First-principles data

r2SCAN+rVV10 run on HI adsorbed on bare NiAl(110), coverage 1.08 per nm², intact (remark: at best metastable, as a reacted form is lower in r2SCAN+rVV10) finished: shortest H-Ni bond length between adsorbate and surface = 1.82 Å, maximum adsorption-induced I–H bond length change = 0.134 Å
vdW-DF2 run on SiH₃(NiPr₂) adsorbate on a clean NiSi(010) substrate, space group Pnma (No. 62, standard setting), b shortest, coverage 0.89 per nm², intact (remark: the thin slab distorts; the surface is metastable, as it has a lower form) finished: shortest H-Ni bond length between adsorbate and surface = 1.83 Å